Calculated properties

According to ωB97M-V//ωB97X-D3(BJ), the gas-phase dissociation AlH3(PMe3)⁻ (in loosely held pieces) → AlH2(PMe3) + H⁻ (remark: not checked against measurements; the ion is at best metastable; a dipole-bound anion wouldn't show in this basis) has a dissociation energy at 0 K of 2.37 eV.

At the ωB97M-V//ωB97X-D3(BJ) level, anion dissociation (HfFCl⁻ → HfF⁻ + Cl, gas phase) (remark: not checked against measurements) shows a dissociation energy at 0 K of 6.14 eV.

According to ωB97M-V//ωB97X-D3(BJ), the gas-phase dissociation Ta(NtBu)(OH)3⁺ → Ta(NtBu)(OH)2 + OH⁺ (remark: not checked against measurements) has a dissociation energy at 0 K of 10.33 eV.

At the ωB97M-V//ωB97X-D3(BJ) level, GeH2(GeH3)⁻(g) → GeH2⁻(g) + GeH3(g) (remark: not checked against measurements) shows a dissociation energy at 0 K of 2.88 eV.

According to ωB97M-V//ωB97X-D3(BJ), the gas-phase dissociation RhCp(CO)(SMe2)⁺ → RhCp(SMe2)⁺ + CO (remark: not checked against measurements) has a dissociation energy at 0 K of 1.61 eV.

According to ωB97M-V//ωB97X-D3(BJ), the gas-phase dissociation ReO2(OMe)⁻ → ReO2⁻ + OCH3 (remark: not checked against measurements) has a dissociation energy at 0 K of 3.92 eV.

According to ωB97M-V//ωB97X-D3(BJ), the AlH(NH3) + H⁺ dissociation channel of isolated AlH2(NH3)⁺ (remark: not checked against measurements) has a dissociation energy at 0 K of 10.44 eV.

According to ωB97M-V//ωB97X-D3(BJ), the gas-phase dissociation c-C4F7⁻ → c-C4F6⁻ + F (parent molecule: heptafluorocyclobutyl radical) (remark: not checked against measurements) has a dissociation energy at 0 K of 4.79 eV.

At the ωB97M-V//ωB97X-D3(BJ) level, the gas-phase dissociation CH2FCH2⁺ (rearranged) → CH2FCH⁺ (rearranged) + H (parent molecule: 2-fluoroethyl radical) (remark: not checked against measurements) shows a dissociation energy at 0 K of 3.86 eV.

At the ωB97M-V//ωB97X-D3(BJ) level, the dissociation of CO(OH)2⁺ into HOCO and OH⁺ in the gas phase (parent molecule: carbonic acid) (remark: not checked against measurements) shows a dissociation energy at 0 K of 6.73 eV.

At the ωB97M-V//ωB97X-D3(BJ) level, the gas-phase dissociation BMe2(OSiMe3)⁺ → BMe2⁺ + OSiMe3 (remark: not checked against measurements) shows a dissociation energy at 0 K of 3.29 eV.

According to ωB97M-V//ωB97X-D3(BJ), the gas-phase dissociation Cu(OiPr)⁺ → Cu + OiPr⁺ (rearranged) (remark: not checked against measurements; unsure, as CCSD(T) disagrees) has a dissociation energy at 0 K of 0.08 eV.

According to ωB97M-V//ωB97X-D3(BJ), the gas-phase dissociation Si(O)Me⁻ → SiMe + O⁻ (remark: not checked against measurements) has a dissociation energy at 0 K of 6.53 eV.

According to ωB97M-V//ωB97X-D3(BJ), the gas-phase dissociation ZrMeCl3⁺ → ZrMeCl2 + Cl⁺ (remark: not checked against measurements) has a dissociation energy at 0 K of 8.43 eV.

At the ωB97M-V//ωB97X-D3(BJ) level, the gas-phase dissociation Cu(NEtMe)⁻ → Cu⁻ + NEtMe (remark: not checked against measurements) shows a dissociation energy at 0 K of 1.59 eV.

According to ωB97M-V//ωB97X-D3(BJ), anion dissociation (AlFCl2⁻ → AlCl2⁻ + F, gas phase) (remark: not checked against measurements) has a dissociation energy at 0 K of 5.31 eV.

According to ωB97M-V//ωB97X-D3(BJ), the gas-phase dissociation AlH(SMe)⁻ → Al(SMe)⁻ + H (remark: not checked against measurements) has a dissociation energy at 0 K of 3.03 eV.

According to ωB97M-V//ωB97X-D3(BJ), anion dissociation (Si(O)HBr⁻ → SiOBr⁻ + H, gas phase) (remark: not checked against measurements) has a dissociation energy at 0 K of 1.48 eV.

According to ωB97M-V//ωB97X-D3(BJ), the gas-phase dissociation NHiPr⁻ → NiPr + H⁻ (parent molecule: isopropylaminyl radical) (remark: not checked against measurements) has a dissociation energy at 0 K of 3.56 eV.

At the ωB97M-V//ωB97X-D3(BJ) level, the gas-phase dissociation IrCp(C2H4)⁺ → IrCp⁺ + C2H4 (remark: not checked against measurements) shows a dissociation energy at 0 K of 2.44 eV.

At the ωB97M-V//ωB97X-D3(BJ) level, the gas-phase dissociation RhOCl2⁺ → RhCl2⁺ + O (remark: not checked against measurements; a ground state's spin is unsure) shows a dissociation energy at 0 K of 2.82 eV.

At the ωB97M-V//ωB97X-D3(BJ) level, the gas-phase dissociation LaMe2(OH)⁻ → LaMe(OH) + CH3⁻ (remark: not checked against measurements) shows a dissociation energy at 0 K of 3.14 eV.

At the ωB97M-V//ωB97X-D3(BJ) level, the gas-phase dissociation InMe2(hfac)⁺ → InMe2⁺ + hfac (hfac: hexafluoroacetylacetonato) (remark: not checked against measurements) shows a dissociation energy at 0 K of 1.40 eV.

According to ωB97M-V//ωB97X-D3(BJ), the TaF3 + O⁺ dissociation channel of isolated TaOF3⁺ (remark: not checked against measurements) has a dissociation energy at 0 K of 9.75 eV.